Computed values

formula	symmetry	case	theory	remark	result
breaking of the Si-Ge bond in a cluster model of SiGe, Si(OH)₃-Ge(SiH₃)₃, on reaction with F⁻ in the aqueous phase	-	3 added explicit waters, c(etchant) = 1 mol/L, along the associative path	ωB97M-V/SMD//B3LYP-D4	this method missed its lab check; the change with temperature is unreliable; ωB97M-V's barriers for Ge and SiGe are far above those from measured etch rates	Gibbs energy barrier at 80 °C (largest rise from the reactants or any minimum reached first) 49.5 kJ/mol; log10 of the Eyring rate per bond in s⁻¹ (80 °C, 1 mol/L of etchant) 5.6
a-In–Ga–Zn–O with cation ratio In:Ga:Zn = 2:3:1	-	O atom (bonded to 2 In and 1 Ga; 1.74 Å from the defect) at interstitial H (charge -1; as a hydroxyl; nearest metals In at 2.6 Å, Ga at 2.6 Å, In at 2.7 Å, Ga at 2.8 Å and In at 2.8 Å)	DFT (r2SCAN)	not checked against measurements; a learned potential made the glass; metals trap two of the electrons, and in HSE06 such forms are almost never as stable as charge +1; includes a lasting rearrangement of the glass; without the cell's charged background, about 0.2 eV higher per unit of positive charge; with the core hole its sign may differ	initial-state O 1s binding-energy shift (relative to its element's mean in the defect-free film) -0.03 eV; initial-state O 1s binding-energy shift (relative to the same atom without the defect) 0.11 eV
a-GaZnO (Ga:Zn = 1:2)	-	O atom (bonded to 1 Ga and 3 Zn; 2.76 Å from the defect) at interstitial H (charge +1; as a hydroxyl; nearest metals Ga at 2.4 Å, Zn at 2.5 Å, Zn at 2.6 Å, Zn at 2.8 Å and Ga at 2.9 Å)	DFT (r2SCAN)	not checked against measurements; a learned potential made the glass; includes a lasting rearrangement of the glass; without the cell's charged background, about 0.2 eV higher per unit of positive charge; with the core hole its sign may differ	initial-state O 1s binding-energy shift (relative to its element's mean in the defect-free film) -0.12 eV; initial-state O 1s binding-energy shift (relative to the same atom without the defect) -0.23 eV
quartz (silicon dioxide)	P3₂21, #154	Zr–S defect pair (Zr(Si)–S(O)), net spin moment: 1 μB for charge +1, 0 μB for charge 0	hybrid DFT (HSE06)	it has rearranged away from the named sites	mass-weighted displacement ΔQ between the charge states (+1/0) 9.16 amu^½ Å; largest displacement of an atom between the charge states (+1/0) 0.79 Å